First-principles data

| Formula | Space group | Case | experimental value | Theory | Remark | Result |
|---|---|---|---|---|---|---|
| the gas-phase dissociative ionization e⁻ + SiMe2(NMe2) → SiMe2 + NMe2⁺ (rearranged) + 2 e⁻ | - | - | - | B2GP-PLYP-D3(BJ)//ωB97X-D3(BJ) | not checked against measurements | thermochemical threshold Eth(0 K) 8.69 eV |
| wz-Zn0.67Mg0.33O alloyed with S at an anion fraction of 8.33% | - | stress-free, one quasi-random Zn32Mg16O44S4 cell | - | HSE06 | this method missed its lab check | calculated electronic band gap (counting any defect levels) 3.09 eV |
| cation-terminated In0.5Ga0.5As(001)/Al2O3 heterostructure | - | Ga atom (bonded to 2 O at 1.83 to 1.92 Å and 2 As at 2.46 to 2.53 Å; bonded to the added O; 0.6 Å into the In0.5Ga0.5As from the interface) at a Ga dangling bond (backed by two As and one O) with added OH (charge 0; 0.2 Å into the amorphous Al2O3 from the interface) in a stack | - | HSE06 ΔSCF | atoms' shifts narrowly missed their lab check; one small model of the interface; the alloy is an ordered stand-in | Ga 2p BE shift (reference: mean line position inside defect-free In0.5Ga0.5As) 0.09 eV |
| A-type La2O3 | - | F-for-O substitution, on the O site with 6 La neighbours at a mean 2.73 Å, net spin 1 μB at charge 0 and 0 μB at charge -1, in a metastable form at charge -1 | - | r2SCAN | one charge would lose its carrier to a band; the host itself traps this carrier about as well; this method missed its lab check | (0/1-) defect level above the top of the valence band 4.26 eV; (0/1-) defect level below the bottom of the conduction band -0.04 eV |
| O_i near the o-Hf0.5Zr0.5O2(100)/a-Al2O3 interface | - | 2.4 Å into the amorphous Al2O3 from interface 1, bonded to 4 Al at charge 0, bonded to 3 Al at charge -2 | - | HSE06 | one site in one model; a metastable level; not converged with the cell's size; this method missed its lab check | -1/-2 trap level above the valence band edge of amorphous Al2O3 1.71 eV; E_CBM(a-Al2O3) − ε(-1/-2) 3.73 eV |
| HfN | Fm-3m, cubic | carbon trapped by the hafnium vacancy, C next to 1 N, host N displaced off the lattice sites, including the vacancy's formation, C taken from CH4 with release of H2, removed Hf referred to the pure element | - | r2SCAN+rVV10 on rescaled r2SCAN geometries | not checked against measurements | E_sol (no ZPE) 6.11 eV; solution energy including r2SCAN zero-point energy 5.60 eV |
| In ad-cluster of 6 atoms on Ag(111) | - | lowest form found, unreacted with the surface | - | RPBE | the same calculation in r2SCAN+rVV10 missed its lab check; a larger cell may hold a lower, longer shape | Eb = [n E_adatom/slab − E_cluster/slab − (n − 1) E_slab]/n 0.25 eV; E_(N−1) + E1 − EN (adsorbed clusters and isolated adatom) 0.41 eV; Eb/n relative to isolated gas-phase atoms (positive = bound) 1.96 eV; splitting energy into 4-atom + 2-atom adsorbed clusters 0.66 eV; splitting energy into 3-atom + 3-atom adsorbed clusters 0.68 eV |
| breakdown of WO(C6H6) already adsorbed on tungsten (110) into WO* and C6H6* | - | - | - | harmonic transition-state theory on rev-vdW-DF2 | this method missed its lab check on barriers | log10 of the site-normalized backward rate constant in s⁻¹ at unit coverages, 300 °C 9.8 |
| HF-mediated Al–Sb bond scission in the AlSb model cluster AlCl2(H2O)-SbH2 in water | - | 3 further explicit waters, etchant at 1 mol/L, a path on which the metal first binds the new group | - | r2SCAN-D4/SMD//B3LYP-D4 | this method missed its lab check; the change with temperature is unreliable; the metal has fewer neighbors than in many solids, so may react far more easily than its film; the metal may hold too few waters; ωB97M-V's barriers on metals are below measured ones | log10(k_Eyring/s⁻¹) per bond at 80 °C with 1 mol/L etchant 7.1 |
| MgO | Fm-3m | Bi on Mg's site, charge +3 | - | HSE06 | - | Bi self-force constant (same in all directions) 40.0 eV/Å² |
| regular Si-Si bond + F, near the SiO2/Si0.5Ge0.5(001) interface (Si0.5Ge0.5 relaxed) | - | 0.7 Å into the Si0.5Ge0.5 from interface 2 | - | r2SCAN | one site in one model; the passivant doesn't stay bonded at the defect; not checked against measurements | passivation reaction energy Er (products minus reactants) using F2 molecules as the reference, with the Fermi level halfway between the Si0.5Ge0.5 band edges -3.13 eV; passivation reaction energy (negative if exothermic) from HF, releasing 1/2 H2, Fermi level at mid-gap of Si0.5Ge0.5 -0.32 eV |
| O atom taking the place of an N dangling-bond atom backed by two Si and one Ga, near the interface of Si3N4 deposited on polar-face Al0.25Ga0.75N | - | 1.4 Å into the amorphous Si3N4 from interface 1, the metal face, (0001), of Al0.25Ga0.75N against Si3N4 | - | HSE06 | one site in one model | net spin polarization N↑ − N↓ in charge state -1 1 μB; d_min of the O atom (bond to Si, q = -1) 1.638 Å; IAO charge of the O atom, charge state -1 -0.85 e; max. Hirshfeld spin per atom (Ga, q = -1) 0.38 μB |
| 4H-SiC | P63mc | F on C's site next to Ti on Si's site, 4H polytype, charge 0, C1 but nearly Cs symmetry | - | RPBE at r2SCAN's lattice | - | F–Si bond length at the defect 1.641 Å |
| Co | Fm-3m, cubic | (775) face, unreconstructed, vicinal to (111) | Co (fcc, Fm-3m): work function 5 eV | LDA on rescaled PBEsol geometries | not checked against measurements | workfunction 5.20 eV |
| normal Si-Si bond near the SiO2/Si0.25Ge0.75(001) interface (relaxed Si0.25Ge0.75) | - | 0.7 Å into the Si0.25Ge0.75 from interface 2, total charge 0, reaction: Si-Si + NH3 → Si-NH2 + H-Si | - | r2SCAN+rVV10 | one path at one site in one model; an end point may not be fully relaxed; the path dips below its start; not checked against measurements | Ea (forward) 1.84 eV; reaction energy (negative = exothermic) -0.26 eV |
| the gas-phase oxidative addition Ru(PF3)4 + HCl → RuHCl(PF3)4 | - | - | - | PW6B95-D3(BJ)//ωB97X-D3(BJ) | the same calculation in ωB97M-V missed its lab check on transition metals' reaction enthalpies | ΔH_rxn at 298 K -164.8 kJ mol⁻¹ |